Calculated properties

Formula	Space group	System	Theory	Result
Sc$_{2}$TiIn$_{3}$	P4/mmm	-	r2SCAN meta-GGA	cell length a 3.118 Å; density ρ 6.287 g/cm³; average nearest-neighbor distance ⟨d$_{NN}$⟩ 3.074 Å; avg. distance from Ti to its 12 NNs 3.059 Å
Zn$_{3}$PI$_{3}$	Pm	-1.2% uniaxial strain parallel to [100]	r2SCAN meta-GGA	first-shell Zn bond distance (max.) 2.313 Å; mean strain normal to the load axis 0.202 %